crystal	symmetry	case	method	remark	result
Nb2 O7 Sn2	C2/m	(010) facet, outermost layer Sn, subsurface 2 O, from the bulk band edges	HSE06	-	conduction band minimum below the vacuum level 3.04 eV
Br2 S2 Th1	P1̄	-	r2SCAN+rVV10	-	cell volume per atom 31.0 Å3/atom
cubic Y2O3	Ia-3	vacancy of O next to a vacancy of O	HSE06	at or just beyond a band edge in HSE06	(-/3-) defect level above the top of the valence band 5.68 eV; (-/3-) defect level below the bottom of the conduction band -0.02 eV
Bi2 Sn1 Te4	R3̄m	(0001) facet, outermost layer Te, subsurface Bi	r2SCAN+rVV10	-	specific surface energy 0.16 J m-2
Ca2 Co3 O8	P1̄	(010) facet, outermost layer O, subsurface O and Ca	r2SCAN+U	-	computed forbidden gap width at the crystal surface 1.19 eV
HfRh	Pm-3m	dilute Bi solute	r2SCAN	it replaces Hf	enthalpy of dissolution per solute atom at saturation 1.26 eV; misfit volume ΔV 9.8 Å³ per solute atom
As3 Ba1	C2/m	dilute limit of Cr doping	r2SCAN+rVV10	it replaces As	enthalpy of dissolution per solute atom at saturation 1.67 eV; misfit volume ΔV 2.6 Å³ per solute atom; magnetic moment m of the solute 3.4 μ_B
Al2 C3 N6	R3̄c	aluminum vacancy defect	r2SCAN with HSE06 band edges	-	number of unpaired spins in charge state -2 1; number of unpaired spins in charge state -3 0.00
Al2 In1 P3	Cc	substitutional tin impurity at the indium site, in the growth that favours it most	r2SCAN with HSE06 band edges	further charges may be stable	E_form at the VBM (q = +1) -1.10 eV; E_form at the VBM (q = -1) 3.33 eV
ferroelectric LiTaO₃	-	substitutional molybdenum impurity at the lithium site	r2SCAN with HSE06 band edges	further charges may be stable	emission FWHM at 300 K for hole capture in charge state +3 0.70 eV
M-type LuTaO₄	C2/c	oxygen self-interstitial, in the growth that favours it most	r2SCAN with HSE06 band edges	further charges may be stable	E_form at the VBM (q = +2) 1.47 eV; E_form at the VBM (q = +1) 1.95 eV; E_form at the VBM (q = 0) 2.83 eV; E_form at the VBM (q = -1) 5.67 eV; E_form at the VBM (q = -2) 8.43 eV
Pd2 Si1	P6̄2m	dilute limit of Ni doping	r2SCAN	it replaces Pd; with a chemical potential of -1.02 eV for the replaced atom	enthalpy of solution from the pure element -0.71 eV